Calculated properties

crystal & theory & result \\
\hline
antimony selenide (101) [Pnma] with a tantalum arsenide (103) [I41md] overlayer & r2SCAN+rVV10 & shortest distance across the interface 2.60 Å; interface dipole Δ 0.0248 eV \\
Ca3SnO (110) [Pm-3m] with a FeCo (110) [Pm-3m] overlayer & r2SCAN+rVV10 & shortest distance across the interface 2.52 Å; interface dipole Δ 2.78 eV \\
Ca2AsI (0001) [R-3m] with a titanium disilicide (021) [Cmcm] overlayer & r2SCAN+rVV10 & shortest distance across the interface 2.69 Å; interface dipole Δ 0.605 eV \\
silica (001) [I-42d] with a calcium telluride (100) [Fm-3m] overlayer, coincidence cell 2 & r2SCAN+rVV10 & shortest distance across the interface 2.21 Å \\
lanthanum scandate (100) [Pnma] with a BaMoO3 (110) [Pm-3m] overlayer & r2SCAN+rVV10 & shortest distance across the interface 2.06 Å; interface dipole Δ 0.192 eV \\
cadmium cyanamide (01-12) [R-3m] with a gold (110) [Fm-3m] overlayer & r2SCAN+rVV10 & shortest distance across the interface 2.38 Å; interface dipole Δ 0.768 eV \\
GeAsSe (001) [Pnna] with a silver (111) [Fm-3m] overlayer & r2SCAN+rVV10 & shortest distance across the interface 2.68 Å; interface dipole Δ 0.180 eV \\
Cmcm V2B3(010) on I4/mmm Sr3Ti2O7(001) & r2SCAN+rVV10 & shortest distance across the interface 1.94 Å; interface dipole Δ 2.64 eV \\
zinc fluoride (110) [P42/mnm] with a nickel(II) sulfide (02-21) [R3m] overlayer & r2SCAN+rVV10 & shortest distance across the interface 1.98 Å; interface dipole Δ -0.355 eV \\
copper (100) [Fm-3m] with a copper(II) sulfide (0001) [P63/mmc] overlayer, coincidence cell 4 & r2SCAN+rVV10 & shortest distance across the interface 2.36 Å \\
P21/c NdSe2(100) on Fd-3m Ge(100) & r2SCAN+rVV10 & shortest distance across the interface 2.67 Å; interface dipole Δ 0.00870 eV \\
Ga4GeO8 (20-1) [C2/m] with a tantalum (111) [Im-3m] overlayer & r2SCAN+rVV10 & shortest distance across the interface 1.91 Å; interface dipole Δ -2.22 eV \\